Within r2SCAN+rVV10, NaAg3Sc4S8 (P-3m1) is found to have a lowest optical phonon frequency at Γ of 33 cm^-1 and a highest phonon frequency at Γ with the non-analytical term correction of 387 cm^-1. Al2BePo4 (I-4) was studied in r2SCAN+rVV10, where its lowest optical phonon frequency at Γ equals 55 cm^-1 and its highest phonon frequency at Γ with the non-analytical term correction equals 440 cm^-1. Within r2SCAN+rVV10, Tl2ZnBr4 (Pnma) is found to have a lowest optical phonon frequency at Γ of -19 cm^-1 and a highest phonon frequency at Γ with the non-analytical term correction of 247 cm^-1. GaOCl (Pca2_1) was studied in r2SCAN+rVV10, where its lowest optical phonon frequency at Γ equals 28 cm^-1, its highest phonon frequency at Γ with the non-analytical term correction equals 735 cm^-1 and its smallest principal static dielectric constant equals 4.21. Within r2SCAN+rVV10, Ca5MgP4 (Pnma) is found to have a lowest optical phonon frequency at Γ of 36 cm^-1 and a highest phonon frequency at Γ with the non-analytical term correction of 396 cm^-1. RuOsGe3 (Pbcn) was studied in r2SCAN+rVV10, where its lowest optical phonon frequency at Γ equals 60 cm^-1, its highest phonon frequency at Γ with the non-analytical term correction equals 349 cm^-1 and its mean wavenumber of the polar vibrational modes equals 86 cm^-1. Ba2GeS4 (Pnma) was studied in r2SCAN+rVV10, where its lowest optical phonon frequency at Γ equals 26 cm^-1, its highest phonon frequency at Γ with the non-analytical term correction equals 441 cm^-1 and its mean wavenumber of the polar vibrational modes equals 70 cm^-1. Within r2SCAN+rVV10, ordered HgI1.5Br0.5 (Cm) is found to have a lowest optical phonon frequency at Γ of 12 cm^-1 and a highest phonon frequency at Γ with the non-analytical term correction of 223 cm^-1. Within r2SCAN+rVV10, SnAgBSe4 (I-4) is found to have a lowest optical phonon frequency at Γ of 47 cm^-1 and a highest phonon frequency at Γ with the non-analytical term correction of 592 cm^-1. the zinc chloride ZnCl2 (I-42d) was studied in r2SCAN+rVV10, where its lowest optical phonon frequency at Γ equals 82 cm^-1, its highest phonon frequency at Γ with the non-analytical term correction equals 327 cm^-1 and its mean wavenumber of the polar vibrational modes equals 124 cm^-1. Within r2SCAN+rVV10, ZrSe2S (P2_1/m) is found to have a lowest optical phonon frequency at Γ of 44 cm^-1 and a highest phonon frequency at Γ with the non-analytical term correction of 356 cm^-1. Within r2SCAN+rVV10, lithium bromosodalite (Al3Li4Si3O12Br) is found to have a lowest optical phonon frequency at Γ of 71 cm^-1 and a highest phonon frequency at Γ with the non-analytical term correction of 1053 cm^-1. Within r2SCAN, the hafnium tantalum oxide HfTa15O35 (Amm2) is found to have a lowest optical phonon frequency at Γ of -203 cm^-1 and a highest Γ-point phonon frequency without LO–TO splitting of 872 cm^-1. the sodium cadmium arsenide Na4CdAs2 (R-3m) was studied in r2SCAN+rVV10, where its lowest optical phonon frequency at Γ equals 37 cm^-1 and its highest phonon frequency at Γ with the non-analytical term correction equals 282 cm^-1. Within r2SCAN+rVV10, Sr(SCN)2 (C2/m) is found to have a lowest optical phonon frequency at Γ of 80 cm^-1 and a highest phonon frequency at Γ with the non-analytical term correction of 2151 cm^-1. Within r2SCAN+rVV10, the cadmium chloride CdCl (C2/m) is found to have a lowest optical phonon frequency at Γ of 33 cm^-1 and a highest phonon frequency at Γ with the non-analytical term correction of 231 cm^-1. Within r2SCAN+rVV10, the cesium barium fluoride Cs2BaF4 (I4/mmm) is found to have a lowest optical phonon frequency at Γ of -63 cm^-1 and a highest phonon frequency at Γ with the non-analytical term correction of 391 cm^-1. Y3LiSiSe6S (P2_1) was studied in r2SCAN+rVV10, where its lowest optical phonon frequency at Γ equals 37 cm^-1, its highest phonon frequency at Γ with the non-analytical term correction equals 444 cm^-1 and its mean wavenumber of the polar vibrational modes equals 146 cm^-1. Within r2SCAN+rVV10, Ba2AcAu3Si3 (P3m1) is found to have a lowest optical phonon frequency at Γ of 38 cm^-1 and a highest Γ-point phonon frequency without LO–TO splitting of 272 cm^-1. ordered In0.5Ga0.5S (P-1) was studied in r2SCAN+rVV10, where its lowest optical phonon frequency at Γ equals 58 cm^-1 and its highest phonon frequency at Γ with the non-analytical term correction equals 343 cm^-1. Within r2SCAN+rVV10, the thallium rhenium oxide TlReO4 (I4_1/a) is found to have a lowest optical phonon frequency at Γ of 40 cm^-1 and a highest phonon frequency at Γ with the non-analytical term correction of 985 cm^-1. SnGeTe2 (Cm) was studied in r2SCAN+rVV10, where its lowest optical phonon frequency at Γ equals 67 cm^-1 and its highest phonon frequency at Γ with the non-analytical term correction equals 159 cm^-1. Within PBEsol, the titanium molybdenum boride TiMoB4 (Immm) is found to have a lowest optical phonon frequency at Γ of 223 cm^-1, a highest Γ-point phonon frequency without LO–TO splitting of 888 cm^-1 and a root-mean-square vibrational frequency of 553 cm^-1. intermetallic NaAu4Al4 (I422) was studied in PBEsol, where its lowest optical phonon frequency at Γ equals 38 cm^-1, its highest Γ-point phonon frequency without LO–TO splitting equals 387 cm^-1 and its vibrational frequency of sodium moving in phase with its own copies equals 84 cm^-1. Within r2SCAN+rVV10, LiCuZrS3 (Cmc21) is found to have a lowest optical phonon frequency at Γ of 62 cm^-1, a highest phonon frequency at Γ with the non-analytical term correction of 365 cm^-1 and a mean wavenumber of the polar vibrational modes of 82 cm^-1. GaOBr (Pmmn) was studied in r2SCAN+rVV10, where its lowest optical phonon frequency at Γ equals 66 cm^-1 and its highest phonon frequency at Γ with the non-analytical term correction equals 727 cm^-1. the rubidium potassium zinc fluoride Rb2KZn2F7 (I4/mmm) was studied in r2SCAN+rVV10, where its lowest optical phonon frequency at Γ equals 52 cm^-1 and its highest phonon frequency at Γ with the non-analytical term correction equals 493 cm^-1. Within r2SCAN+rVV10, the lanthanum copper phosphide LaCuP2 (I4/mmm) is found to have a lowest optical phonon frequency at Γ of -210 cm^-1 and a highest Γ-point phonon frequency without LO–TO splitting of 305 cm^-1. Ba7B16O31 (C2) was studied in r2SCAN, where its lowest optical phonon frequency at Γ equals 14 cm^-1 and its highest phonon frequency at Γ with the non-analytical term correction equals 1554 cm^-1. Cs2TeS2 (Cmc2_1) was studied in r2SCAN+rVV10, where its lowest optical phonon frequency at Γ equals 34 cm^-1 and its highest phonon frequency at Γ with the non-analytical term correction equals 346 cm^-1. NaCl (F-43m) was studied in r2SCAN+rVV10, where its lowest optical phonon frequency at Γ equals 209 cm^-1, its highest phonon frequency at Γ with the non-analytical term correction equals 270 cm^-1 and its mean wavenumber of the polar vibrational modes equals 209 cm^-1. Within r2SCAN+rVV10, BiTeCl (P2_1/m) is found to have a lowest optical phonon frequency at Γ of 36 cm^-1 and a highest phonon frequency at Γ with the non-analytical term correction of 193 cm^-1.